r²SCAN gives La₃CoRu (P2₁/m) an avg. spin mag. moment per Co (own + induced) of 0.61 Bohr magnetons.
r²SCAN predicts that FeVSe2 (P21/c) has an avg. spin mag. moment per Fe (own + induced) of 3.15 Bohr magnetons and an avg. spin mag. moment per V (own + induced) of 2.16 Bohr magnetons.
r²SCAN predicts that AgNiBr₄ (P2/m) has an avg. spin mag. moment per Ag (own + induced) of 0.92 Bohr magnetons and an avg. spin mag. moment per Ni (own + induced) of 2.07 Bohr magnetons.
r²SCAN gives ScCo₄Al₃ (P4/mmm) (remark: The state that began with all its spins parallel has moments of quite other sizes, and lies 25 meV per spin above this order in r2SCAN, which is far less than in the model. So its spins don't follow the model, and none of these values can be relied on) an avg. spin mag. moment per Co (own + induced) of 0.44 Bohr magnetons.
r²SCAN gives CuNi₃O₆ (Cmmm) an avg. spin mag. moment per Cu (own + induced) of 1.06 Bohr magnetons.
r²SCAN predicts that V₆CrAl₂ (P3̄m1) has an avg. spin mag. moment per Cr (own + induced) of 1.31 Bohr magnetons.
r²SCAN predicts that Fe₄S₅ (P4/n) has an avg. spin mag. moment per Fe (own + induced) of 3.57 Bohr magnetons.
r²SCAN gives Sc2VAl3 (R-3m) an avg. spin mag. moment per V (own + induced) of 3.34 Bohr magnetons.
r²SCAN gives Zr₄FeAl (P4/mcc) an avg. spin mag. moment per Fe (own + induced) of 1.13 Bohr magnetons.
r²SCAN predicts that ZrRu2 (Fd-3m) has an avg. spin mag. moment per Ru (own + induced) of 0.43 Bohr magnetons.
r²SCAN gives ScCoGe (P4/nmm) (remark: The state that began with all its spins parallel has lost its moments, and lies 23 meV per spin above this order in r2SCAN, which is far less than parallel spins do in the model. So its spins don't follow the model, and none of these values can be relied on) an avg. spin mag. moment per Co (own + induced) of 0.67 Bohr magnetons.
r²SCAN gives FeCoGa₂ (I4/mmm) an avg. spin mag. moment per Co (own + induced) of 0.68 Bohr magnetons.
r²SCAN gives V₆FeRh (Cmmm) an avg. spin mag. moment per Fe (own + induced) of 1.66 Bohr magnetons.
r²SCAN gives FeTaTe₃ (P2₁/m) an avg. spin mag. moment per Fe (own + induced) of 2.77 Bohr magnetons and an avg. spin mag. moment per Ta (own + induced) of 0.28 Bohr magnetons.
r²SCAN gives Ti₂V₃Cr (R3̄m) an avg. spin mag. moment per V (own + induced) of 0.59 Bohr magnetons and an avg. spin mag. moment per Cr (own + induced) of 1.33 Bohr magnetons.
r²SCAN predicts that Sr₃Ni₂Rh₇ (R3̄m) has an avg. spin mag. moment per Ni (own + induced) of 1.23 Bohr magnetons.